DFT results

Calculations on Ni2GaSi in P4/mmm with SCAN+rVV10 yield a near-Fermi-level density of states (DOS, window half-width ≈ 0.2 eV) of 0.236 states/eV per atom and an average Fermi velocity of 8.108 10⁵ m/s.
With DFT-LDA, we obtain for Pd<sub>3</sub>Sn in Pmmn, No. 59 a near-Fermi-level density of states (DOS, window half-width ≈ 0.2 eV) of 0.394 states/eV per atom.